Calculated properties

Crystal; Space group; Theory; Result
C₅H₁₁MnNO₆; Cc, No. 9; r2SCAN+U+rVV10; "maximum spin moment within an atomic sphere 4.27 μ_B; average spin splitting within 1 eV below the valence band maximum 0.004 eV; splitting between spin-up and spin-down bands averaged over the bottom 1 eV of empty states 0.018 eV; total energy of the lowest non-AM ordering minus that of the lowest AM ordering 1.1 meV per magnetic atom"
Ca₂Mg₂Bi₃; C2/m, No. 12; HSE; calculated bandgap 0.5 eV
LiCrCl4; Imma; r2SCAN+U; conduction-band effective mass 2.30 m_e
YZrIr; Pnma, No. 62; r²SCAN; "real part ε1 of the complex permittivity for 633 nm light 4.1; imaginary part of the dielectric function at 633 nm 16"
Lu₃Ru₂Ge₃; Cmcm, No. 63; r²SCAN; "unscreened free-electron (Drude) plasma energy 2.31 eV; minimum unscreened plasma energy over polarizations 1.74 eV; energy of the lowest plasmon mode 17.40 eV; solar absorptivity of the opaque material 50 %; luminous transmittance of a 10 nm thick film 31 %; hyperbolic bandwidth 0.00 eV"
K₃Ce₂TiSe₆; C2/m, No. 12; r2SCAN+rVV10; heat of formation -1.8 eV per atom
NaS₂; I4̄2d, No. 122; r²SCAN; "Pugh's ductility index (B/G) 2.35; longitudinal speed of sound 4.09 km s⁻¹; vt 2.13 km s⁻¹; average acoustic velocity 2.38 km s⁻¹; TD 251 K; κ_min 0.58 W m-1 K-1"
C₁₄H₈N₂O₂; P2₁/c, No. 14; r2SCAN+rVV10; "number of 2p electrons per carbon atom in filled states 2.6; carbon 2p band centre (filled states only, valence band top at zero) -4.83 eV; number of 1s electrons per hydrogen atom in filled states 0.7; hydrogen 1s band centre (filled states only, valence band top at zero) -5.64 eV; number of 2p electrons per oxygen atom in filled states 4.2; oxygen 2p band centre (filled states only, valence band top at zero) -5.92 eV"